Computed values

Be4HgS2Te3 (R3m, No. 160) by DFT (PBEsol) -> volume 20.8 A^3/atom
Ag2RuO2F4 (C2/m, No. 12), -2% biaxial strain parallel to (010) by TPSSh -> calculated lowest direct band-gap energy E_dir 1.735 eV